{"compound": "F atom transfer from adsorbed SiFI3 to the Si-terminated Mo3Si(110) surface, leaving SiI3*", "method": "rev-vdW-DF2", "breaking F-Si bond distance at the TS [Å]": 2.54, "magnitude of the imaginary vibrational wavenumber at the saddle point, slab kept rigid [1/cm]": 130, "q_Bader(ads) at the TS [e]": -0.91, "change in forward activation energy on including zero-point energy [eV]": -0.04}
{"compound": "*SiHF2 → *SiHF + *F over Ru(0001)", "method": "rev-vdW-DF2", "remark": "further bonds break past the saddle", "breaking F-Si bond distance at the TS [Å]": 2.34, "magnitude of the imaginary vibrational wavenumber at the saddle point, slab kept rigid [1/cm]": 157, "q_Bader(ads) at the TS [e]": -0.19, "change in forward activation energy on including zero-point energy [eV]": -0.05}